First-principles data

monoclinic HfO2 (space group P21/c), Fe on Hf's site, charge -2, spin 2, about C1 symmetry, nucleus: Hf with 7 O at 1.96 to 2.29 Å, 3.85 Å from the atom with the most spin
functional: DD-PBE0 on HSE06 geometries
remark: hardly checked against measurements for such a metal; the isotropic part lacks core polarization
¹⁷⁷Hf isotropic hyperfine parameter a_iso: 2.76 MHz
b(¹⁷⁷Hf) in A∥ = a + 2b: 0.15 MHz

isolated rhodium adatom on a two-layer pseudomorphic rhodium film on the (111) surface of iridium
functional: r2SCAN+rVV10
remark: not checked against measurements; the program warned about an electronic state; functionals disagree on its spin; the slab's magnetism may be an artefact; the added element's arrangement is assumed
lowest hopping diffusion barrier: 0.236 eV

the gas-phase reaction V(iBu)4 → V(iBu)3 + iBu
functional: a collision-limit estimate on ωB97M-V//PBE0-D3(BJ)
remark: not checked against measurements
common logarithm of an upper bound on the high-pressure-limit rate constant in s⁻¹ at 200 °C: 0.2
common logarithm of an upper bound on the high-pressure-limit rate constant in s⁻¹ at 300 °C: 3.8
common logarithm of an upper bound on the high-pressure-limit rate constant in s⁻¹ at 400 °C: 6.2

a free-standing (100) film of 6 cation layers cut from monoclinic (P21/c) ZrO2, with 3 H2O taken up on each face per 28 Å² cell
functional: r2SCAN on r2SCAN+rVV10 geometries
remark: the same calculation in r2SCAN+rVV10 missed its lab check
surface energy γ (mean of both faces, relative to the crystal and free H2O at 0 K): -0.43 J/m2
average adsorption energy E_ads per H2O molecule, referenced to the clean slab (negative if favourable): -1.246 eV

reaction of Ge(OH)3(OGeF(OH)2) with H2O in water to yield GeF(OH)3 and Ge(OH)4, un-ionized molecules at 1 M in pure water, without explicit solvation
functional: ωB97M-V/SMD//B3LYP-D4
remark: checked against only a few measurements
Gibbs free energy change for the reaction at 25 °C: -7.9 kJ/mol
Eel(products) − Eel(reactants): 12.9 kJ/mol

wurtzite Zn0.67Mg0.33O with Be on 8.33% of the cation sites, stress-free, one quasi-random Zn28Mg16Be4O48 cell, uniform polarization reversal through the layered hexagonal structure
functional: PBEsol
remark: the same calculation in r2SCAN+rVV10 missed its lab check; real films switch at far lower fields
Ec,int from the path's maximum slope, forward direction: 14.3 MV/cm
intrinsic Ec from the steepest slope of the path (backward): 15.0 MV/cm

amorphous mixed oxide of indium, gallium and zinc in the atomic proportions 2:3:1, Ga atom (neighbours O at 1.84, 1.87, 1.88 and 1.88 Å; nearest metal Ga at 3.23 Å; 4.31 Å from the defect) at an O vacancy holding one H (charge 0; as H on metal; the missing O was bonded to 2 In and 2 Ga; nearest metals In at 1.7 Å, Zn at 1.8 Å, Ga at 2.2 Å, Ga at 3.2 Å and Ga at 3.6 Å)
functional: r2SCAN
remark: a learned potential made the glass; it may ionize in a larger cell; this form is never the stable one in HSE06
local s spin magnetization inside the PAW sphere: 0.006 electrons
p-projected spin density integrated over the atomic PAW sphere: 0.004 electrons
d-projected spin population within the atomic PAW sphere: 0.001 electrons

amorphous mixed oxide of indium, gallium and zinc in the atomic proportions 3:1:1, In atom (bonded to 5 O at 2.05 to 2.27 Å), sample 1, generated by quenching, no defect introduced
functional: r2SCAN
remark: such values missed their lab check, which had only other elements; a learned potential made the glass
quadrupole coupling constant C_Q of ¹¹⁵In: 330 MHz
quadrupolar asymmetry parameter ηQ: 0.29

the reaction CH2OH* → HCHO* + H* on Ru(10-15)
functional: harmonic transition-state theory on RPBE//rev-vdW-DF2
log10 of the forward rate coefficient in s⁻¹ at 200 °C: 7.8
log10 of the forward rate coefficient in s⁻¹ at 300 °C: 8.7
log10 of the forward rate coefficient in s⁻¹ at 400 °C: 9.4
log10 of the reverse reaction rate per site in s⁻¹ at unit coverages and 300 °C: 2.8

amorphous InZnO_x (In/Zn = 1/5), O atom (neighbours Zn at 1.95 Å (which has 4 O), Zn at 1.96 Å (4 O), Zn at 2.06 Å (4 O), Zn at 2.10 Å (4 O)), sample 2, generated by quenching, no defect introduced
functional: HSE06 ΔSCF on r2SCAN geometries
remark: not checked against measurements; a learned potential made the glass
oxygen 1s core-level binding energy minus its mean value in the film without defects: 0.34 eV

amorphous SiO2 with 4.1 OH/nm², reaction O-H* + O-SiPh(OMe)2* → (O)2SiPh(OMe)* + MeOH (later ligand exchange; following O-H* + SiPh(OMe)3 → O-SiPh(OMe)2* + MeOH; the grafted Si is bonded to one O of the surface), 1.45 nm² simulation cell
functional: RPBE//r2SCAN+rVV10
remark: not checked against measurements; one patch of a glass that a learned potential made
best-site reaction energy, products separated: 0.03 eV

dissociation step *CHNH → *CH + *NH on the (111) facet of Al3Sc terminated by both Al and Sc
functional: rev-vdW-DF2
breaking C-N bond distance at the TS: 2.00 Å
TS imaginary mode frequency with a frozen slab (absolute value): 481 cm⁻¹
net adsorbate charge at the transition state from Bader analysis: -2.56 e
ΔZPE‡ (forward): -0.10 eV